F/Si(100)-(2×1) (two F per dimer, one on each atom), one impact of a neutral 15 eV Ar atom, incident along the normal, on a line that passes 1.31 Å from Si 2.5 Å below the top and 0.63 Å from Si 3.9 Å below the top, slab at 0 K, depths below the host's highest atom, negative above it | r2SCAN molecular dynamics (remark: one trajectory, not a mean) | gain in potential energy (at 48.8 fs): 2.25 eV | gain in potential energy (at 57.7 fs): 5.06 eV | gain in potential energy (at 68.5 fs): 7.98 eV | gain in potential energy (at 82.6 fs): 9.12 eV | gain in potential energy (at 157.6 fs): 7.70 eV | gain in potential energy (at 211.6 fs): 5.08 eV
bare Pt(111), one impact of a neutral 6.8 eV Xe atom, incident at 30° from the normal, on a line that passes 0.68 Å from Pt at the top and 1.95 Å from Pt at the top, slab at 0 K, depths below the host's highest atom, negative above it | r2SCAN molecular dynamics (remark: one trajectory, not a mean) | gain in potential energy (at 354.2 fs): 1.34 eV